DFT results

formula & symmetry & theory & remark & result \\
\hline
Pt3Pd2Zn4 & P-3m1 & PET-MAD-S 1.6 (machine-learned potential) & - & elastic constant C44 39.54 GPa; Poisson's ratio (Hill average) 0.391; longitudinal speed of sound in a polycrystal 3.891 km/s; transverse speed of sound in a polycrystal 1.646 km/s; elastic Debye temperature 228.4 K \\
Al1 Mn6 Sn5 Zr1 & P$\bar{6}$m2 & r2SCAN & doubtful & elastic constant C44 55.91 GPa; Poisson's ratio (Hill average) 0.208 \\
manganese disilicide & I4/mmm & SevenNet-0 (machine-learned potential) & - & elastic constant C44 83.06 GPa; Poisson's ratio (Hill average) 0.349 \\
Fe1 Ga1 Mn1 Mo1 & F$\bar{4}$3m & PBEsol & - & elastic constant C44 126.1 GPa; Poisson's ratio (Hill average) 0.304; longitudinal speed of sound in a polycrystal 6.601 km/s; transverse speed of sound in a polycrystal 3.502 km/s; elastic Debye temperature 506.9 K \\
CdI2-type SiS2 & P-3m1 & r2SCAN+D3(BJ) & - & elastic constant C44 10.25 GPa; Poisson's ratio (Hill average) 0.212 \\
Co1 Cu3 Ni4 & P3m1 & MACE-MPA-0 (machine-learned potential) & - & elastic constant C44 52.89 GPa; Poisson's ratio (Hill average) 0.322 \\
Al4 In1 N8 Ti3 & P3m1 & PET-OMat-S (machine-learned potential) & - & elastic constant C44 65.30 GPa; highest zone-centre vibration of the computed cell 677.8 cm⁻¹; energy of mixing from TiAlN2 and InAlN2 in the P3m1 structure 40.58 meV/atom; Poisson's ratio (Hill average) 0.303; longitudinal speed of sound in a polycrystal 8.073 km/s; transverse speed of sound in a polycrystal 4.293 km/s \\
Co3CuAl2 & P3m1 & EAM (force field) & doubtful: it relaxed to a cell whose proportions differ from the given one's by over 8% & elastic constant C44 29.59 GPa; Poisson's ratio (Hill average) 0.326; longitudinal speed of sound in a polycrystal 4.640 km/s; transverse speed of sound in a polycrystal 2.355 km/s; elastic Debye temperature 335.1 K \\
Na5BrI4 & I4/mmm & PET-MAD-S 1.6 (machine-learned potential) & - & elastic constant C44 10.14 GPa; Poisson's ratio (Hill average) 0.234; longitudinal speed of sound in a polycrystal 3.076 km/s; transverse speed of sound in a polycrystal 1.812 km/s; elastic Debye temperature 188.5 K \\
Si7C5Ge2 & I-4m2 & PET-OMAD-S (machine-learned potential) & - & elastic constant C44 110.8 GPa; Poisson's ratio (Hill average) 0.262; Vickers hardness (empirical estimate) 13.52 GPa \\
B1 Ga3 In1 P5 & R3m & PBEsol & - & elastic constant C44 43.99 GPa; Poisson's ratio (Hill average) 0.265; Vickers hardness (empirical estimate) 7.324 GPa; longitudinal speed of sound in a polycrystal 6.009 km/s; transverse speed of sound in a polycrystal 3.398 km/s; elastic Debye temperature 419.0 K \\
La6 O2 Sn3 & I4/mmm & SevenNet-0 (machine-learned potential) & - & elastic constant C44 14.68 GPa; Poisson's ratio (Hill average) 0.353; longitudinal speed of sound in a polycrystal 3.575 km/s; transverse speed of sound in a polycrystal 1.703 km/s; elastic Debye temperature 185.0 K \\